According to rev-vdW-DF2//r²SCAN+rVV10, the reaction O-H* + InMe3 → O-InMe2* + CH4 (first ligand exchange) on trimethylsilylated α-cristobalite SiO2(101), with 2.4 OSiMe3 and 2.4 OH per nm² (1.63 nm² surface cell) (remark: r2SCAN+rVV10 missed its lab check on barriers) has an activation barrier (from the adsorbed state) of 0.65 eV, a transition-state energy (relative to the separated reactants) of 0.12 eV, a reverse barrier (from the adsorbed products) of 1.38 eV and an overall barrier (largest rise from any state to a later one, desorption included) of 0.65 eV.